Simulation summary

DFT-r2SCAN run on Pt₆AgIn [P4/mmm], under biaxial strain of -1% in the (110) plane finished: lattice parameter a = 4.014 Å, lattice parameter c = 7.871 Å, volumetric mass density = 18.24 g/cm3, average nearest-neighbour interatomic distance = 2.805 Å, shortest Ag–neighbor distance in the first coordination shell = 2.805 Å, maximum first-shell bond length around silver = 2.872 Å
MACE-MPA-0 (machine-learned potential) run on Ga₂Al₂P₃Sb [Pm] finished: formation energy per atom = -0.42 eV per atom
DFT-PBE run on D022 NbPd3 [I4/mmm], on the lattice of NbAl3 finished: electronic DOS in a window of about ±0.2 eV centered on the Fermi energy = 0.553 states/eV per atom, ⟨vF⟩ = 4.361 10⁵ m/s, orientationally averaged unscreened plasma frequency = 4.517 eV, basal-plane Drude plasma energy ħω_p = 5.126 eV, free-carrier plasma energy in the c direction = 2.944 eV, orientation-averaged ρλ product = 12.01 10⁻¹⁶ Ω m²
PET-OMat-S (machine-learned potential) run on CuPt-ordered InGaSb2 [R3m], -0.75% biaxial strain in the (0001) plane finished: atomic volume = 33.0 Å³/atom
HSE06@PBE run on rock salt magnesium selenide, under biaxial strain of -1.2% in the (111) plane finished: theoretical band gap = 2.67 eV [experimental value: unstrained MgSe (zinc blende, F-43m): band gap = 4.05 eV (300 K)]
PET-OMat-S (machine-learned potential) run on Ta₂MoN₃ [P6̄] finished: formation energy per atom = -0.84 eV per atom
DFT-PBE run on GdTaP₂Cl₂ [R3̄m] finished: formation energy per atom = -0.62 eV per atom
DFT-PBE run on R8 Ge [R-3] finished: electronic DOS in a window of about ±0.2 eV centered on the Fermi energy = 0.120 states/eV per atom